Computed values

| Compound | Symmetry | Functional | Result |
|---|---|---|---|
| tetragonal Sr<sub>2</sub>Mn<sub>3</sub>As<sub>2</sub>O<sub>2</sub> | I4/mmm | r2SCAN | Mn–O nearest-neighbor distance 2.06 Å; Mn–As nearest-neighbor distance 2.55 Å; Sr–O nearest-neighbor distance 2.63 Å |
| rhombohedral MnGa | R-3m | r2SCAN | Mn–Ga nearest-neighbor distance 2.57 Å; shortest Mn–Mn bond length 2.61 Å |
| rhombohedral Tl<sub>2</sub>HfBr<sub>6</sub> (thallium hafnium bromide) | R-3 | r2SCAN+rVV10 | Hf–Br nearest-neighbor distance 2.60 Å; Tl–Br nearest-neighbor distance 3.35 Å |
| orthorhombic BiInSn<sub>2</sub>S<sub>5</sub> | Cmc2<sub>1</sub> | r2SCAN+rVV10 | In–S nearest-neighbor distance 2.42 Å; Sn–S nearest-neighbor distance 2.69 Å; Bi–S nearest-neighbor distance 2.72 Å |